formula & case & method & remark & estimated outward kinetic energy of the ejected H atom after a recoil of 4.203 eV [eV] & estimated outward kinetic energy of the ejected H atom after a recoil of 4.348 eV [eV] & estimated outward kinetic energy of the ejected H atom after a recoil of 5.477 eV [eV] \\
\hline
H-passivated Si(111) (initially one H per top-layer Si) with HCl added at a coverage of 5.2 nm⁻² & recoil ejection of H from the surface, H bonded to 1 surface Si atom and 2.27 Å lower than the highest atom, initial velocity along the outward normal, 1.15 nm² supercell, T = 0 K & r²SCAN molecular dynamics & not checked against measurements & 0.16 & 0.36 & 1.43 \\